Relaxed structures from a DFT study of these cases:
- a 2-atom Fe cluster on bare Ge(100), with buckled dimers (p(2×2))
- a single Fe adatom on bare Ge(100), with buckled dimers (p(2×2))
- a 3-atom Fe cluster on bare Ge(100), with buckled dimers (p(2×2))

They can include metastable forms and reference structures, such as a clean host or a free molecule. Learned potentials proposed many of the starting structures, and made any amorphous part.

A slab (FeGe56H16, net moment 4 μB), relaxed in r2SCAN+rVV10 with the first 32 atoms held:
73
Lattice="11.3135 0 0 0 11.3135 0 0 0 28.2" pbc="T T F"
H 3.683 0.842 2.007
H 9.322 0.855 2
H 4.815 1.974 2.007
H 10.459 1.992 2
H 0.855 3.665 2
H 6.499 3.683 2.007
H 1.992 4.802 2
H 7.63 4.815 2.007
H 3.665 6.512 2
H 9.34 6.499 2.007
H 4.802 7.648 2
H 10.472 7.63 2.007
H 0.842 9.34 2.007
H 6.512 9.322 2
H 1.974 10.472 2.007
H 7.648 10.459 2
Ge 2.828 0 2.938
Ge 8.485 0 2.938
Ge 0 2.828 2.938
Ge 5.657 2.828 2.938
Ge 2.828 5.657 2.938
Ge 8.485 5.657 2.938
Ge 0 8.485 2.938
Ge 5.657 8.485 2.938
Ge 1.414 1.414 4.352
Ge 7.071 1.414 4.352
Ge 4.243 4.242 4.352
Ge 9.899 4.242 4.352
Ge 1.414 7.071 4.352
Ge 7.071 7.071 4.352
Ge 4.243 9.899 4.352
Ge 9.899 9.899 4.352
Ge 5.652 0.002 5.763
Ge 11.302 0.014 5.764
Ge 8.524 2.797 5.759
Ge 2.793 2.855 5.763
Ge 0.008 5.643 5.766
Ge 5.662 5.658 5.759
Ge 2.869 8.449 5.76
Ge 8.448 8.517 5.769
Ge 4.216 1.428 7.113
Ge 7.096 4.224 7.099
Ge 9.893 7.089 7.101
Ge 1.452 9.905 7.08
Ge 4.279 7.054 7.24
Ge 7.027 9.909 7.244
Ge 9.915 1.415 7.259
Ge 1.38 4.227 7.254
Ge 0.001 8.527 8.443
Ge 2.792 0.022 8.507
Ge 5.659 2.836 8.491
Ge 8.505 5.652 8.489
Ge 8.409 0.051 8.673
Ge 2.885 5.593 8.654
Ge 5.637 8.494 8.729
Ge 0.009 2.805 8.765
Ge 1.469 7.159 9.904
Ge 9.971 9.969 9.924
Ge 7.223 7.109 10.042
Ge 1.541 1.382 10.103
Ge 7.065 1.558 10.099
Ge 4.216 4.094 10.093
Ge 9.703 4.17 10.073
Ge 4.038 9.851 10.065
Ge 4.909 0.684 10.864
Ge 6.348 4.981 10.883
Ge 10.741 6.201 10.978
Fe 11.279 8.522 11.407
Ge 0.404 10.95 11.47
Ge 8.884 8.165 11.575
Ge 3.234 2.393 11.673
Ge 8.024 3.254 11.714
Ge 2.4 8.834 11.667

A slab (FeGe56H16, net moment 2 μB), relaxed in r2SCAN+rVV10 with the first 32 atoms held:
73
Lattice="11.3135 0 0 0 11.3135 0 0 0 28.2" pbc="T T F"
H 3.683 0.842 2.007
H 9.322 0.855 2
H 4.815 1.974 2.007
H 10.459 1.992 2
H 0.855 3.665 2
H 6.499 3.683 2.007
H 1.992 4.802 2
H 7.63 4.815 2.007
H 3.665 6.512 2
H 9.34 6.499 2.007
H 4.802 7.648 2
H 10.472 7.63 2.007
H 0.842 9.34 2.007
H 6.512 9.322 2
H 1.974 10.472 2.007
H 7.648 10.459 2
Ge 2.828 0 2.938
Ge 8.485 0 2.938
Ge 0 2.828 2.938
Ge 5.657 2.828 2.938
Ge 2.828 5.657 2.938
Ge 8.485 5.657 2.938
Ge 0 8.485 2.938
Ge 5.657 8.485 2.938
Ge 1.414 1.414 4.352
Ge 7.071 1.414 4.352
Ge 4.243 4.242 4.352
Ge 9.899 4.242 4.352
Ge 1.414 7.071 4.352
Ge 7.071 7.071 4.352
Ge 4.243 9.899 4.352
Ge 9.899 9.899 4.352
Ge 11.301 0.011 5.755
Ge 8.516 2.792 5.761
Ge 2.791 2.854 5.761
Ge 0.011 5.648 5.751
Ge 5.644 5.666 5.751
Ge 2.864 8.46 5.761
Ge 8.453 8.522 5.761
Ge 5.669 11.304 5.756
Ge 4.228 1.415 7.098
Ge 7.077 4.226 7.088
Ge 9.893 7.089 7.088
Ge 1.429 9.9 7.098
Ge 1.41 4.273 7.24
Ge 4.246 7.041 7.24
Ge 9.9 1.383 7.254
Ge 7.07 9.932 7.255
Ge 2.827 0.002 8.484
Ge 5.646 2.824 8.472
Ge 8.485 5.658 8.457
Ge 0.008 8.494 8.472
Ge 8.484 0.002 8.745
Ge 11.251 2.891 8.668
Ge 2.827 5.658 8.707
Ge 5.718 8.425 8.667
Ge 7.066 1.577 10.037
Ge 4.222 4.117 10.045
Ge 1.432 7.202 10.045
Ge 9.901 9.741 10.039
Ge 9.701 4.212 10.06
Ge 7.269 7.106 10.059
Ge 1.41 1.759 10.261
Ge 4.247 9.556 10.262
Fe 2.829 0 10.739
Ge 6.371 4.971 10.81
Ge 10.596 6.348 10.811
Ge 5.043 0.587 11.022
Ge 0.613 10.73 11.024
Ge 8.015 3.255 11.673
Ge 8.953 8.063 11.674
Ge 3.303 2.529 11.812
Ge 2.353 8.789 11.813

A slab (FeGe56H16, net moment 2 μB), relaxed in PBEsol with the first 32 atoms held:
73
Lattice="11.3135 0 0 0 11.3135 0 0 0 28.2" pbc="T T F"
H 3.683 0.842 2.007
H 9.322 0.855 2
H 4.815 1.974 2.007
H 10.459 1.992 2
H 0.855 3.665 2
H 6.499 3.683 2.007
H 1.992 4.802 2
H 7.63 4.815 2.007
H 3.665 6.512 2
H 9.34 6.499 2.007
H 4.802 7.648 2
H 10.472 7.63 2.007
H 0.842 9.34 2.007
H 6.512 9.322 2
H 1.974 10.472 2.007
H 7.648 10.459 2
Ge 2.828 0 2.938
Ge 8.485 0 2.938
Ge 0 2.828 2.938
Ge 5.657 2.828 2.938
Ge 2.828 5.657 2.938
Ge 8.485 5.657 2.938
Ge 0 8.485 2.938
Ge 5.657 8.485 2.938
Ge 1.414 1.414 4.352
Ge 7.071 1.414 4.352
Ge 4.243 4.242 4.352
Ge 9.899 4.242 4.352
Ge 1.414 7.071 4.352
Ge 7.071 7.071 4.352
Ge 4.243 9.899 4.352
Ge 9.899 9.899 4.352
Ge 11.301 0.011 5.758
Ge 8.515 2.796 5.771
Ge 2.789 2.858 5.767
Ge 0.009 5.65 5.76
Ge 5.646 5.666 5.76
Ge 2.868 8.457 5.767
Ge 8.453 8.52 5.771
Ge 5.669 11.304 5.757
Ge 4.223 1.411 7.101
Ge 7.072 4.225 7.114
Ge 9.891 7.088 7.113
Ge 1.428 9.898 7.101
Ge 9.903 1.383 7.261
Ge 1.412 4.281 7.254
Ge 4.245 7.036 7.256
Ge 7.067 9.934 7.263
Ge 5.631 2.818 8.494
Ge 8.479 5.658 8.493
Ge 0.013 8.496 8.498
Ge 2.826 11.311 8.489
Ge 11.257 2.889 8.687
Ge 2.827 5.66 8.736
Ge 5.713 8.432 8.689
Ge 8.485 0.004 8.751
Ge 7.089 1.589 10.057
Ge 4.212 4.102 10.079
Ge 9.7 4.199 10.095
Ge 7.278 7.135 10.099
Ge 1.454 7.229 10.081
Ge 9.892 9.745 10.061
Ge 1.439 1.783 10.286
Ge 4.228 9.558 10.284
Fe 2.837 0.014 10.723
Ge 6.39 4.965 10.79
Ge 10.591 6.368 10.794
Ge 5.01 0.645 10.973
Ge 0.66 10.693 10.976
Ge 8.008 3.263 11.72
Ge 8.972 8.069 11.722
Ge 3.307 2.493 11.873
Ge 2.354 8.844 11.872

A slab (FeGe56H16, net moment 2 μB), relaxed in rev-vdW-DF2 with the first 32 atoms held:
73
Lattice="11.3135 0 0 0 11.3135 0 0 0 28.2" pbc="T T F"
H 3.683 0.842 2.007
H 9.322 0.855 2
H 4.815 1.974 2.007
H 10.459 1.992 2
H 0.855 3.665 2
H 6.499 3.683 2.007
H 1.992 4.802 2
H 7.63 4.815 2.007
H 3.665 6.512 2
H 9.34 6.499 2.007
H 4.802 7.648 2
H 10.472 7.63 2.007
H 0.842 9.34 2.007
H 6.512 9.322 2
H 1.974 10.472 2.007
H 7.648 10.459 2
Ge 2.828 0 2.938
Ge 8.485 0 2.938
Ge 0 2.828 2.938
Ge 5.657 2.828 2.938
Ge 2.828 5.657 2.938
Ge 8.485 5.657 2.938
Ge 0 8.485 2.938
Ge 5.657 8.485 2.938
Ge 1.414 1.414 4.352
Ge 7.071 1.414 4.352
Ge 4.243 4.242 4.352
Ge 9.899 4.242 4.352
Ge 1.414 7.071 4.352
Ge 7.071 7.071 4.352
Ge 4.243 9.899 4.352
Ge 9.899 9.899 4.352
Ge 11.305 0.007 5.788
Ge 8.515 2.796 5.803
Ge 2.795 2.85 5.8
Ge 0.009 5.649 5.787
Ge 5.647 5.665 5.787
Ge 2.862 8.463 5.8
Ge 8.454 8.517 5.803
Ge 5.665 11.306 5.788
Ge 4.226 1.406 7.177
Ge 7.072 4.227 7.173
Ge 9.898 7.086 7.173
Ge 1.431 9.907 7.177
Ge 9.904 1.377 7.315
Ge 1.413 4.277 7.302
Ge 4.244 7.037 7.303
Ge 7.066 9.935 7.316
Ge 2.829 -0.001 8.613
Ge 5.642 2.816 8.592
Ge 8.485 5.657 8.581
Ge 0.014 8.497 8.592
Ge 8.485 -0.001 8.834
Ge 11.266 2.879 8.765
Ge 2.828 5.657 8.804
Ge 5.704 8.435 8.767
Ge 7.094 1.576 10.182
Ge 4.204 4.106 10.187
Ge 9.701 4.181 10.202
Ge 7.269 7.132 10.202
Ge 1.454 7.208 10.188
Ge 9.877 9.737 10.183
Ge 1.423 1.797 10.44
Ge 4.235 9.519 10.443
Fe 2.828 0.001 10.865
Ge 6.381 4.966 10.97
Ge 10.591 6.346 10.969
Ge 5.014 0.629 11.158
Ge 0.641 10.688 11.159
Ge 8.04 3.228 11.889
Ge 8.932 8.083 11.889
Ge 3.295 2.544 12.039
Ge 2.36 8.773 12.039

A slab (FeGe56H16, net moment 4 μB), relaxed in r2SCAN+rVV10 with the first 32 atoms held:
73
Lattice="11.3135 0 0 0 11.3135 0 0 0 28.2" pbc="T T F"
H 3.683 0.842 2.007
H 9.322 0.855 2
H 4.815 1.974 2.007
H 10.459 1.992 2
H 0.855 3.665 2
H 6.499 3.683 2.007
H 1.992 4.802 2
H 7.63 4.815 2.007
H 3.665 6.512 2
H 9.34 6.499 2.007
H 4.802 7.648 2
H 10.472 7.63 2.007
H 0.842 9.34 2.007
H 6.512 9.322 2
H 1.974 10.472 2.007
H 7.648 10.459 2
Ge 2.828 0 2.938
Ge 8.485 0 2.938
Ge 0 2.828 2.938
Ge 5.657 2.828 2.938
Ge 2.828 5.657 2.938
Ge 8.485 5.657 2.938
Ge 0 8.485 2.938
Ge 5.657 8.485 2.938
Ge 1.414 1.414 4.352
Ge 7.071 1.414 4.352
Ge 4.243 4.242 4.352
Ge 9.899 4.242 4.352
Ge 1.414 7.071 4.352
Ge 7.071 7.071 4.352
Ge 4.243 9.899 4.352
Ge 9.899 9.899 4.352
Ge 11.271 0.042 5.759
Ge 8.494 2.82 5.792
Ge 2.802 2.855 5.758
Ge 0.052 5.601 5.758
Ge 5.625 5.689 5.777
Ge 2.845 8.468 5.755
Ge 8.458 8.511 5.758
Ge 5.712 11.261 5.758
Ge 4.21 1.348 7.043
Ge 9.966 7.103 7.044
Ge 7.05 4.266 7.144
Ge 1.401 9.912 7.062
Ge 9.89 1.424 7.274
Ge 1.424 4.218 7.284
Ge 4.227 7.087 7.256
Ge 7.096 9.89 7.284
Ge 5.557 2.709 8.527
Ge 8.606 5.759 8.53
Ge 0.021 8.514 8.474
Ge 2.8 11.292 8.474
Ge 8.485 0.014 8.742
Ge 11.299 2.829 8.742
Ge 2.832 5.662 8.712
Ge 5.652 8.482 8.712
Fe 7.079 4.235 9.721
Ge 1.393 1.262 10.058
Ge 7.045 1.487 10.125
Ge 9.826 4.269 10.126
Ge 1.264 7.036 10.053
Ge 10.051 9.92 10.059
Ge 4.277 10.05 10.053
Ge 4.356 4.318 10.152
Ge 6.995 6.958 10.153
Ge 3.559 2.133 10.815
Ge 9.18 7.755 10.819
Ge 2.133 9.18 10.844
Ge 5.256 0.47 11.604
Ge 10.843 6.058 11.604
Ge 8.145 3.168 11.673
Ge 0.444 10.87 11.674
Ge 6.102 5.211 11.801

A slab (FeGe56H16, net moment 2 μB), relaxed in PBEsol with the first 32 atoms held:
73
Lattice="11.3135 0 0 0 11.3135 0 0 0 28.2" pbc="T T F"
H 3.683 0.842 2.007
H 9.322 0.855 2
H 4.815 1.974 2.007
H 10.459 1.992 2
H 0.855 3.665 2
H 6.499 3.683 2.007
H 1.992 4.802 2
H 7.63 4.815 2.007
H 3.665 6.512 2
H 9.34 6.499 2.007
H 4.802 7.648 2
H 10.472 7.63 2.007
H 0.842 9.34 2.007
H 6.512 9.322 2
H 1.974 10.472 2.007
H 7.648 10.459 2
Ge 2.828 0 2.938
Ge 8.485 0 2.938
Ge 0 2.828 2.938
Ge 5.657 2.828 2.938
Ge 2.828 5.657 2.938
Ge 8.485 5.657 2.938
Ge 0 8.485 2.938
Ge 5.657 8.485 2.938
Ge 1.414 1.414 4.352
Ge 7.071 1.414 4.352
Ge 4.243 4.242 4.352
Ge 9.899 4.242 4.352
Ge 1.414 7.071 4.352
Ge 7.071 7.071 4.352
Ge 4.243 9.899 4.352
Ge 9.899 9.899 4.352
Ge 11.282 0.037 5.745
Ge 2.843 8.469 5.745
Ge 8.473 2.824 5.799
Ge 2.796 2.867 5.771
Ge 0.057 5.599 5.767
Ge 5.64 5.659 5.792
Ge 8.451 8.521 5.759
Ge 5.714 11.268 5.76
Ge 4.205 1.345 7.046
Ge 9.922 7.074 7.043
Ge 1.36 9.871 7.058
Ge 9.931 1.449 7.241
Ge 6.996 4.191 7.207
Ge 4.238 7.099 7.226
Ge 1.437 4.241 7.324
Ge 7.104 9.913 7.293
Ge 2.765 11.27 8.441
Ge 8.609 5.655 8.509
Ge 11.29 8.48 8.492
Ge 8.573 0.016 8.713
Ge 2.844 5.742 8.73
Ge 5.684 8.457 8.69
Ge 11.3 2.841 8.767
Ge 5.319 2.494 8.883
Fe 6.95 4.181 9.566
Ge 1.456 1.294 10.03
Ge 4.314 10.056 9.998
Ge 7.481 1.793 10.073
Ge 7.027 6.867 10.066
Ge 1.275 7.092 10.078
Ge 10.086 9.947 10.099
Ge 9.851 4.323 10.157
Ge 4.536 4.593 10.157
Ge 9.211 7.739 10.798
Ge 2.142 9.281 10.814
Ge 3.509 2.444 10.893
Ge 5.347 0.781 11.015
Ge 10.897 6.096 11.692
Ge 0.485 10.954 11.7
Ge 8.158 3.42 11.804
Ge 6.281 5.234 11.851

A slab (FeGe56H16, net moment 3 μB), relaxed in rev-vdW-DF2 with the first 32 atoms held:
73
Lattice="11.3135 0 0 0 11.3135 0 0 0 28.2" pbc="T T F"
H 3.683 0.842 2.007
H 9.322 0.855 2
H 4.815 1.974 2.007
H 10.459 1.992 2
H 0.855 3.665 2
H 6.499 3.683 2.007
H 1.992 4.802 2
H 7.63 4.815 2.007
H 3.665 6.512 2
H 9.34 6.499 2.007
H 4.802 7.648 2
H 10.472 7.63 2.007
H 0.842 9.34 2.007
H 6.512 9.322 2
H 1.974 10.472 2.007
H 7.648 10.459 2
Ge 2.828 0 2.938
Ge 8.485 0 2.938
Ge 0 2.828 2.938
Ge 5.657 2.828 2.938
Ge 2.828 5.657 2.938
Ge 8.485 5.657 2.938
Ge 0 8.485 2.938
Ge 5.657 8.485 2.938
Ge 1.414 1.414 4.352
Ge 7.071 1.414 4.352
Ge 4.243 4.242 4.352
Ge 9.899 4.242 4.352
Ge 1.414 7.071 4.352
Ge 7.071 7.071 4.352
Ge 4.243 9.899 4.352
Ge 9.899 9.899 4.352
Ge 11.279 0.034 5.794
Ge 8.488 2.825 5.83
Ge 2.799 2.857 5.785
Ge 0.05 5.601 5.792
Ge 5.635 5.679 5.819
Ge 2.842 8.471 5.784
Ge 8.456 8.514 5.786
Ge 5.712 11.263 5.793
Ge 4.214 1.361 7.106
Ge 9.953 7.1 7.106
Ge 1.407 9.907 7.146
Ge 7.054 4.26 7.248
Ge 9.893 1.421 7.322
Ge 1.425 4.216 7.34
Ge 4.225 7.088 7.299
Ge 7.097 9.888 7.34
Ge 5.563 2.708 8.648
Ge 8.606 5.751 8.649
Ge 0.011 8.502 8.592
Ge 2.811 11.302 8.592
Ge 8.483 0.021 8.827
Ge 11.292 2.83 8.827
Ge 2.84 5.663 8.792
Ge 5.65 8.473 8.793
Fe 7.087 4.226 9.911
Ge 1.381 1.274 10.196
Ge 1.25 6.995 10.188
Ge 10.039 9.932 10.196
Ge 4.318 10.063 10.188
Ge 7.055 1.496 10.25
Ge 4.386 4.343 10.267
Ge 9.817 4.258 10.25
Ge 6.97 6.927 10.267
Ge 3.585 2.13 10.99
Ge 9.183 7.728 10.99
Ge 2.122 9.191 10.978
Ge 5.303 0.453 11.855
Ge 8.15 3.163 11.886
Ge 10.86 6.01 11.855
Ge 0.419 10.894 11.871
Ge 6.104 5.208 11.993

A slab (Fe2Ge56H16, net moment 8 μB), relaxed in r2SCAN+rVV10 with the first 32 atoms held:
74
Lattice="11.3135 0 0 0 11.3135 0 0 0 28.2" pbc="T T F"
H 3.683 0.842 2.007
H 9.322 0.855 2
H 4.815 1.974 2.007
H 10.459 1.992 2
H 0.855 3.665 2
H 6.499 3.683 2.007
H 1.992 4.802 2
H 7.63 4.815 2.007
H 3.665 6.512 2
H 9.34 6.499 2.007
H 4.802 7.648 2
H 10.472 7.63 2.007
H 0.842 9.34 2.007
H 6.512 9.322 2
H 1.974 10.472 2.007
H 7.648 10.459 2
Ge 2.828 0 2.938
Ge 8.485 0 2.938
Ge 0 2.828 2.938
Ge 5.657 2.828 2.938
Ge 2.828 5.657 2.938
Ge 8.485 5.657 2.938
Ge 0 8.485 2.938
Ge 5.657 8.485 2.938
Ge 1.414 1.414 4.352
Ge 7.071 1.414 4.352
Ge 4.243 4.242 4.352
Ge 9.899 4.242 4.352
Ge 1.414 7.071 4.352
Ge 7.071 7.071 4.352
Ge 4.243 9.899 4.352
Ge 9.899 9.899 4.352
Ge 11.308 0.016 5.756
Ge 8.531 2.783 5.754
Ge 2.775 2.873 5.76
Ge 5.629 5.69 5.759
Ge 11.311 5.653 5.762
Ge 2.872 8.459 5.759
Ge 8.452 8.509 5.765
Ge 5.687 11.271 5.765
Ge 4.227 1.417 7.047
Ge 7.138 4.286 7.047
Ge 9.873 7.076 7.115
Ge 1.418 9.878 7.094
Ge 9.932 1.401 7.253
Ge 1.379 4.264 7.255
Ge 4.265 7.097 7.269
Ge 7.053 9.868 7.282
Ge 5.686 2.872 8.364
Ge 8.456 5.677 8.535
Ge 11.305 8.486 8.489
Ge 2.846 11.281 8.5
Ge 11.308 2.835 8.728
Ge 2.786 5.71 8.667
Ge 8.529 11.271 8.675
Ge 5.668 8.464 8.802
Fe 4.275 1.499 9.934
Ge 7.027 1.456 9.936
Ge 4.319 4.259 9.936
Ge 1.554 1.49 10.132
Ge 9.71 4.185 10.083
Ge 7.148 6.958 10.149
Ge 1.417 7.222 10.082
Ge 9.881 9.746 10.091
Ge 4.191 9.959 10.158
Ge 10.567 6.345 10.859
Ge 0.742 10.604 10.858
Ge 5.559 0.157 11.63
Fe 5.541 2.667 11.648
Ge 8.009 3.178 11.629
Ge 6.049 5.162 11.561
Ge 3.012 2.839 11.685
Ge 8.889 8.022 11.659
Ge 2.414 8.94 11.657

A slab (Fe2Ge56H16, net moment 5 μB), relaxed in PBEsol with the first 32 atoms held:
74
Lattice="11.3135 0 0 0 11.3135 0 0 0 28.2" pbc="T T F"
H 3.683 0.842 2.007
H 9.322 0.855 2
H 4.815 1.974 2.007
H 10.459 1.992 2
H 0.855 3.665 2
H 6.499 3.683 2.007
H 1.992 4.802 2
H 7.63 4.815 2.007
H 3.665 6.512 2
H 9.34 6.499 2.007
H 4.802 7.648 2
H 10.472 7.63 2.007
H 0.842 9.34 2.007
H 6.512 9.322 2
H 1.974 10.472 2.007
H 7.648 10.459 2
Ge 2.828 0 2.938
Ge 8.485 0 2.938
Ge 0 2.828 2.938
Ge 5.657 2.828 2.938
Ge 2.828 5.657 2.938
Ge 8.485 5.657 2.938
Ge 0 8.485 2.938
Ge 5.657 8.485 2.938
Ge 1.414 1.414 4.352
Ge 7.071 1.414 4.352
Ge 4.243 4.242 4.352
Ge 9.899 4.242 4.352
Ge 1.414 7.071 4.352
Ge 7.071 7.071 4.352
Ge 4.243 9.899 4.352
Ge 9.899 9.899 4.352
Ge 11.306 0.022 5.747
Ge 2.897 8.434 5.746
Ge 8.522 2.784 5.767
Ge 2.809 2.853 5.79
Ge 11.31 5.649 5.755
Ge 5.63 5.683 5.764
Ge 8.451 8.51 5.767
Ge 5.649 11.311 5.801
Ge 1.36 9.787 7.039
Ge 7.085 4.246 7.085
Ge 9.837 7.031 7.119
Ge 4.156 1.368 7.197
Ge 9.962 1.421 7.247
Ge 1.387 4.266 7.23
Ge 4.298 7.112 7.28
Ge 7.044 9.885 7.259
Ge 5.692 2.886 8.545
Ge 11.258 8.437 8.501
Ge 8.431 5.63 8.551
Ge 2.753 5.762 8.635
Ge 2.655 11.106 8.618
Ge 8.59 11.237 8.63
Ge 0.02 2.86 8.72
Ge 5.691 8.505 8.807
Fe 4.12 1.352 9.705
Ge 7.314 1.465 10.016
Ge 9.737 4.179 10.082
Ge 4.169 4.368 10.061
Ge 7.168 7.005 10.137
Ge 1.478 7.294 10.108
Ge 9.922 9.758 10.095
Ge 1.599 1.596 10.171
Ge 4.313 10.067 10.176
Ge 10.601 6.395 10.799
Ge 0.802 10.684 10.79
Fe 5.662 2.754 10.965
Ge 6.123 5.165 11.534
Ge 5.457 0.435 11.662
Ge 8.006 3.339 11.75
Ge 8.922 8.041 11.667
Ge 2.482 9.039 11.661
Ge 3.289 2.617 11.752

A slab (Fe2Ge56H16, net moment 7 μB), relaxed in rev-vdW-DF2 with the first 32 atoms held:
74
Lattice="11.3135 0 0 0 11.3135 0 0 0 28.2" pbc="T T F"
H 3.683 0.842 2.007
H 9.322 0.855 2
H 4.815 1.974 2.007
H 10.459 1.992 2
H 0.855 3.665 2
H 6.499 3.683 2.007
H 1.992 4.802 2
H 7.63 4.815 2.007
H 3.665 6.512 2
H 9.34 6.499 2.007
H 4.802 7.648 2
H 10.472 7.63 2.007
H 0.842 9.34 2.007
H 6.512 9.322 2
H 1.974 10.472 2.007
H 7.648 10.459 2
Ge 2.828 0 2.938
Ge 8.485 0 2.938
Ge 0 2.828 2.938
Ge 5.657 2.828 2.938
Ge 2.828 5.657 2.938
Ge 8.485 5.657 2.938
Ge 0 8.485 2.938
Ge 5.657 8.485 2.938
Ge 1.414 1.414 4.352
Ge 7.071 1.414 4.352
Ge 4.243 4.242 4.352
Ge 9.899 4.242 4.352
Ge 1.414 7.071 4.352
Ge 7.071 7.071 4.352
Ge 4.243 9.899 4.352
Ge 9.899 9.899 4.352
Ge 11.306 0.015 5.79
Ge 8.534 2.779 5.792
Ge 2.778 2.873 5.799
Ge 5.623 5.695 5.798
Ge 11.309 5.657 5.796
Ge 2.869 8.456 5.796
Ge 8.46 8.503 5.802
Ge 5.69 11.27 5.8
Ge 4.228 1.412 7.126
Ge 7.145 4.296 7.112
Ge 9.878 7.073 7.2
Ge 1.406 9.869 7.163
Ge 9.933 1.393 7.323
Ge 1.37 4.262 7.316
Ge 4.261 7.103 7.348
Ge 7.054 9.862 7.336
Ge 5.696 2.865 8.469
Ge 11.303 8.489 8.623
Ge 2.84 11.274 8.596
Ge 8.457 5.673 8.653
Ge 11.312 2.828 8.829
Ge 2.765 5.715 8.777
Ge 8.514 11.269 8.777
Ge 5.662 8.489 8.904
Fe 4.25 1.505 10.075
Ge 7.044 1.493 10.084
Ge 4.335 4.263 10.051
Ge 1.585 1.492 10.249
Ge 9.693 4.151 10.231
Ge 9.851 9.747 10.248
Ge 7.126 6.963 10.284
Ge 1.438 7.239 10.257
Ge 4.215 10.019 10.303
Ge 10.541 6.357 11.028
Ge 0.762 10.594 11.026
Fe 5.481 2.73 11.745
Ge 6.028 5.189 11.812
Ge 5.553 0.229 11.86
Ge 3.025 2.845 11.901
Ge 7.995 3.153 11.864
Ge 8.837 8.043 11.888
Ge 2.476 8.943 11.896

A slab (Fe3Ge56H16, net moment 6 μB), relaxed in r2SCAN+rVV10 with the first 32 atoms held:
75
Lattice="11.3135 0 0 0 11.3135 0 0 0 28.2" pbc="T T F"
H 3.683 0.842 2.007
H 9.322 0.855 2
H 4.815 1.974 2.007
H 10.459 1.992 2
H 0.855 3.665 2
H 6.499 3.683 2.007
H 1.992 4.802 2
H 7.63 4.815 2.007
H 3.665 6.512 2
H 9.34 6.499 2.007
H 4.802 7.648 2
H 10.472 7.63 2.007
H 0.842 9.34 2.007
H 6.512 9.322 2
H 1.974 10.472 2.007
H 7.648 10.459 2
Ge 2.828 0 2.938
Ge 8.485 0 2.938
Ge 0 2.828 2.938
Ge 5.657 2.828 2.938
Ge 2.828 5.657 2.938
Ge 8.485 5.657 2.938
Ge 0 8.485 2.938
Ge 5.657 8.485 2.938
Ge 1.414 1.414 4.352
Ge 7.071 1.414 4.352
Ge 4.243 4.242 4.352
Ge 9.899 4.242 4.352
Ge 1.414 7.071 4.352
Ge 7.071 7.071 4.352
Ge 4.243 9.899 4.352
Ge 9.899 9.899 4.352
Ge 11.291 5.679 5.731
Ge 11.298 0.022 5.755
Ge 8.527 2.779 5.767
Ge 2.806 2.851 5.79
Ge 5.634 5.673 5.756
Ge 2.878 8.441 5.768
Ge 8.46 8.511 5.759
Ge 5.673 11.297 5.772
Ge 7.116 4.267 7.068
Ge 9.879 7.091 7.115
Ge 1.388 9.851 7.069
Ge 4.255 1.402 7.151
Ge 1.357 4.3 7.168
Ge 7.074 9.896 7.244
Ge 9.93 1.397 7.273
Ge 4.256 7.038 7.277
Ge 5.786 2.89 8.539
Ge 8.461 5.68 8.512
Ge 11.292 8.504 8.515
Ge 2.751 11.2 8.536
Ge 11.274 2.942 8.66
Ge 2.717 5.688 8.667
Ge 5.71 8.441 8.705
Ge 8.535 11.255 8.706
Fe 4.337 1.314 9.71
Ge 1.793 2.076 10.067
Ge 3.569 3.844 10.072
Ge 9.699 4.216 10.075
Ge 7.23 7.075 10.103
Ge 1.446 7.269 10.079
Ge 9.898 9.735 10.104
Ge 7.134 1.342 10.152
Ge 4.326 9.863 10.15
Ge 10.598 6.374 10.834
Fe 2.618 0.124 10.934
Fe 5.527 3.03 10.93
Ge 6.313 5.092 11.264
Ge 0.55 10.666 11.286
Ge 8.12 3.125 11.749
Ge 8.91 8.058 11.706
Ge 2.537 8.861 11.738
Ge 5.447 0.234 11.765
Ge 3.657 2.004 12.325

A slab (Fe3Ge56H16, net moment 8 μB), relaxed in r2SCAN+rVV10 with the first 32 atoms held:
75
Lattice="11.3135 0 0 0 11.3135 0 0 0 28.2" pbc="T T F"
H 3.683 0.842 2.007
H 9.322 0.855 2
H 4.815 1.974 2.007
H 10.459 1.992 2
H 0.855 3.665 2
H 6.499 3.683 2.007
H 1.992 4.802 2
H 7.63 4.815 2.007
H 3.665 6.512 2
H 9.34 6.499 2.007
H 4.802 7.648 2
H 10.472 7.63 2.007
H 0.842 9.34 2.007
H 6.512 9.322 2
H 1.974 10.472 2.007
H 7.648 10.459 2
Ge 2.828 0 2.938
Ge 8.485 0 2.938
Ge 0 2.828 2.938
Ge 5.657 2.828 2.938
Ge 2.828 5.657 2.938
Ge 8.485 5.657 2.938
Ge 0 8.485 2.938
Ge 5.657 8.485 2.938
Ge 1.414 1.414 4.352
Ge 7.071 1.414 4.352
Ge 4.243 4.242 4.352
Ge 9.899 4.242 4.352
Ge 1.414 7.071 4.352
Ge 7.071 7.071 4.352
Ge 4.243 9.899 4.352
Ge 9.899 9.899 4.352
Ge 11.294 0.017 5.769
Ge 8.507 2.792 5.773
Ge 2.781 2.87 5.761
Ge 5.653 5.634 5.761
Ge 11.305 5.679 5.755
Ge 2.865 8.449 5.754
Ge 8.475 8.515 5.756
Ge 5.675 11.305 5.761
Ge 4.255 1.463 7.098
Ge 7.086 4.216 7.142
Ge 9.925 7.138 7.137
Ge 1.422 9.877 7.087
Ge 1.397 4.308 7.214
Ge 4.238 7.007 7.215
Ge 7.102 9.928 7.22
Ge 9.867 1.374 7.272
Ge 2.877 11.283 8.431
Ge 8.503 5.68 8.486
Ge 5.601 2.863 8.59
Ge 11.243 2.933 8.621
Ge 5.768 8.363 8.559
Ge 0.006 8.579 8.572
Ge 2.788 5.682 8.714
Ge 8.446 11.307 8.776
Ge 1.45 1.607 10.004
Ge 4.366 9.709 9.983
Ge 9.73 4.236 10.086
Ge 7.243 7.102 10.074
Ge 1.455 7.247 10.102
Ge 9.977 9.903 10.148
Ge 6.948 1.461 10.166
Ge 4.027 4.127 10.194
Fe 3.918 1.681 10.493
Ge 6.278 4.945 10.757
Fe 2.537 10.996 10.81
Ge 10.595 6.403 10.857
Ge 0.094 0.087 11.614
Ge 7.949 3.279 11.621
Ge 5.521 11.258 11.59
Ge 8.925 8.132 11.679
Ge 2.903 8.552 11.709
Ge 3.501 0.823 12.784
Fe 1.801 10.345 12.902
